Calculated properties

Within transition-state theory on ωB97M-V//r2SCAN+rVV10, the reaction O-H* + O-Mn(C5H5)* → (O)2Mn* + CpH (later ligand exchange; following O-H* + MnCp2 → O-Mn(C5H5)* + CpH; the grafted Mn is bonded to one O and one OH of the surface) on amorphous SiO2 surface bearing 4.1 OH groups per nm² (surface cell area 1.45 nm²) (remark: r2SCAN+rVV10 missed its lab check on barriers; one patch of a glass that a learned potential made; the products lie above the transition state) is found to have a log10 k (k in s⁻¹) at 100 °C of 3.3, a log10 k (k in s⁻¹) at 200 °C of 5.3, a log10 k (k in s⁻¹) at 300 °C of 6.5 and a log10 k (k in s⁻¹) at 400 °C of 7.4.

A substitutional Au impurity at the Hf site in monoclinic HfO2 (orientationally averaged, 1×10²⁰ cm⁻³ defects in the -3 charge state, Au displaced on relaxation into an interstitial–vacancy-like pair, without phonon–carrier scattering) was studied in r2SCAN + T-matrix and Boltzmann transport (remark: this method missed its lab check on dopants that give free carriers; the defect's scattering is probably a little low; the host's anharmonic force constants fit less well than usual), where its 200 K lattice thermal conductivity equals 10.8 W/m-K, its 400 K lattice thermal conductivity equals 6.62 W/m-K and its 600 K lattice thermal conductivity equals 4.95 W/m-K.

Within r²SCAN, In replacing Hf near the interface of an amorphous HfO2 layer on amorphous In3GaZn2O8 (1.2 Å from interface 2 in a-HfO2, coordinated by 6 O) (remark: one site in one model; a metastable level in HSE06; involves a charge at which the stack's own anions bond to each other; the same calculation in HSE06 missed its lab check) is found to have a Fermi level above the amorphous In3GaZn2O8 VBM at which charge states +1 and 0 have equal formation energy of 0.44 eV.

Within harmonic transition-state theory on r2SCAN+rVV10//rev-vdW-DF2, the reaction Rh(acac)(cod)* → Rh(cyclo[CH2CH2CHCHCH2CHCHCH])(acac)* + H* on Rh(211) (acac: acetylacetonate, cod: 1,5-cyclooctadiene) (remark: the same calculation in rev-vdW-DF2 missed its lab check on barriers; the slab's lower magnetic state isn't used) is found to have a log10(k1/s⁻¹), forward step, T = 200 °C of 10.2, a log10(k1/s⁻¹), forward step, T = 300 °C of 10.7 and a log10(k1/s⁻¹), forward step, T = 400 °C of 11.1.